First-principles data

Formula & Space group & Case & measured & Theory & Result \\
\hline
SrRh2Si2 & I4/mmm & - & - & DFT (r2SCAN) & volume 18.0 Å³/atom \\
NbS$_{2}$Cl$_{2}$ & C2/m, No. 12 & - & - & r2SCAN+rVV10 & density-of-states mass of the electrons 2.95 mₑ; electron mass in the lightest direction 1.30 mₑ; electron mass in the heaviest direction 3.08 mₑ; electrons' distance to the next band at their edge 0.65 eV; density-of-states mass of the holes 4.06 mₑ; hole mass in the lightest direction 1.00 mₑ \\
AgO & P21/c & - & band gap = 0.7 eV (monoclinic) & hybrid DFT (HSE06) & calculated band gap 0.87 eV \\
InSn$_{2}$Br$_{5}$ & I4/mcm, No. 140 & - & - & DFT (r2SCAN) & volume 32.2 Å³/atom \\
KLiF2 & Pbca & - & - & hybrid DFT (HSE06) & calculated least direct gap 8.87 eV \\
AgFeS$_{2}$ (silver iron disulfide) & I-42d, No. 122 & - & - & r2SCAN+rVV10, averaged at 300 K & mean hole mass 1.01 mₑ \\
BiF$_{3}$ (bismuth(III) fluoride) & Cmcm, No. 63 & - & BiF3 (phase not stated): formation enthalpy = -910.8 kJ/mol (298 K) & rev-vdW-DF2 & formation energy -2.52 eV/atom \\
ScNi & Pm-3m & wavelength: 555, thickness: 10 & - & DFT-PBEsol & least plasma energy over polarisations 6.46 eV; ratio of the second-greatest to the greatest of the three principal plasma energies 1; reflectance at 555 nm 38 %; plasmonic quality −ε1/ε2 at 555 nm 0.00; lightness L* 68; redness a* -1 \\
Ag$_{2}$PtBr$_{6}$ & R-3, No. 148 & - & - & r2SCAN+rVV10 & electron effective mass 1.64 m_e \\
RbAsF$_{4}$ & C2/c, No. 15 & - & - & DFT (r2SCAN) & magnetic moment 0.00 μB/atom \\
Li$_{2}$PdN & P6/mmm, No. 191 & - & - & DFT (r2SCAN) & volume 11.8 Å³/atom \\
NaMo$_{6}$Se$_{2}$S$_{6}$ & R-3, No. 148 & treated as non-magnetic & - & DFT (r2SCAN) & calculated band gap 0.00 eV \\
RbCl3 & I4/mcm & - & - & G0W0@r2SCAN, before the exciton & calculated band gap by G0W0, before the exciton 5.09 eV \\
Cs$_{2}$GeBrCl$_{3}$ & Aem2, No. 39 & - & - & r2SCAN, of the electrons alone, at long wavelengths & refractive index 1.929; birefringence 0.281 \\
LiBiSe$_{2}$ & R-3m, No. 166 & - & - & DFT (r2SCAN) & density 6.38 g/cm³; energy above competing phases -14 meV/atom; cohesive energy 3.05 eV/atom \\
TiOI & Pmmn, No. 59 & - & - & rev-vdW-DF2 & formation energy -2.01 eV/atom \\